First-principles data

Boltzmann equation in r²SCAN predicts that La2SnSe in R-3m (temperature: 300) has a mode-averaged phonon linewidth normalized by frequency at 300 K with the r2SCAN meta-GGA of 0.7 % and a fractional contribution of intermode tunnelling to κ_ph at T = 300 K from the phonon Boltzmann equation in r2SCAN of 0.95 %.
Boltzmann equation in r²SCAN gives YCrTeO6 in P-31c a mode-averaged phonon linewidth normalized by frequency at 300 K with the r2SCAN meta-GGA of 0.8 %.
Boltzmann equation in r²SCAN gives NiTeO4 in P2/c (temperature: 300) a mode-averaged phonon linewidth normalized by frequency at 300 K with the r2SCAN meta-GGA of 0.9 % and a r2SCAN coherence fraction κ_C/(κ_P + κ_C) at 300 K of 1.46 %.
Boltzmann equation in r²SCAN predicts that Ba3SrNb2O9 in P63/m has a mode-averaged phonon linewidth normalized by frequency at 300 K with the r2SCAN meta-GGA of 9.6 %.
Boltzmann equation in r²SCAN predicts that LiLaSe2 in R-3m has a mode-averaged phonon linewidth normalized by frequency at 300 K with the r2SCAN meta-GGA of 45.1 %.
Boltzmann equation in r²SCAN predicts that CaAg2Te2 in P-3m1 has a mode-averaged phonon linewidth normalized by frequency at 300 K with the r2SCAN meta-GGA of 20.1 %.
Boltzmann equation in r²SCAN gives Sn2MoO6 in P21/c (temperature: 300) a mode-averaged phonon linewidth normalized by frequency at 300 K with the r2SCAN meta-GGA of 1.0 % and a fractional contribution of intermode tunnelling to κ_ph at T = 300 K from the phonon Boltzmann equation in r2SCAN of 2.32 %.
Boltzmann equation in r²SCAN gives TlFe2Cl6 in P-31m (temperature: 300) a mode-averaged phonon linewidth normalized by frequency at 300 K with the r2SCAN meta-GGA of 10.7 %.
Boltzmann equation in r²SCAN predicts that Sr3CaO4 in Pm-3m has a mode-averaged phonon linewidth normalized by frequency at 300 K with the r2SCAN meta-GGA of 20.9 %.
Boltzmann equation in r²SCAN gives Sc2SiTe in I41/amd (temperature: 300) a mode-averaged phonon linewidth normalized by frequency at 300 K with the r2SCAN meta-GGA of 1.2 %.
Boltzmann equation in r²SCAN gives Ag3SnTe3 in R-3 (temperature: 300) a mode-averaged phonon linewidth normalized by frequency at 300 K with the r2SCAN meta-GGA of 25.9 %.
Boltzmann equation in r²SCAN predicts that Zn3Mo2O9 in P21/m has a mode-averaged phonon linewidth normalized by frequency at 300 K with the r2SCAN meta-GGA of 9.5 %.
Boltzmann equation in r²SCAN gives KN5 (potassium pentazolate) in Pnma a mode-averaged phonon linewidth normalized by frequency at 300 K with the r2SCAN meta-GGA of 76.9 %.
Boltzmann equation in r²SCAN predicts that gadolinium zirconate pyrochlore has a mode-averaged phonon linewidth normalized by frequency at 300 K with the r2SCAN meta-GGA of 11.7 %.
Boltzmann equation in r²SCAN predicts that KGaH4 (potassium tetrahydrogallate) in Pnma has a mode-averaged phonon linewidth normalized by frequency at 300 K with the r2SCAN meta-GGA of 27.0 %.
Boltzmann equation in r²SCAN+rVV10 gives ScInS3 in Cmc21 a mode-averaged phonon linewidth normalized by frequency at 300 K with the r2SCAN meta-GGA of 1.8 %.